Crystal, Space group, Theory, Remark, Calculated bandgap energy [eV]
Rb2IrH7, C2/c, HSE06, -, 5.25
Ba₃As₄P, Pnma, r²SCAN+rVV10, -, 0.00
Ag₂HgSiTeS₃, Cm, HSE06, -, 1.10
AlAsTe, Pca2₁, HSE06, -, 0.85
KLi₂AgI₄, I-42m, HSE06, -, 4.20
Y2PdAg, P21/m, r2SCAN, -, 0.00
LiNd₂HO₃, Immm, HSE06, 4f levels left out, 3.07
MnMoS4, P-6m2, HSE06, -, 0.89
PrRuGe, P4/nmm, r2SCAN, 4f levels left out, 0.00
C₁₃H₁₁NS₂, P-1, HSE06, -, 2.95
MnNi5Te, P4/mmm, r2SCAN, -, 0.00
Ca₂CoGa₄Ge₂, I4/mmm, r2SCAN, -, 0.00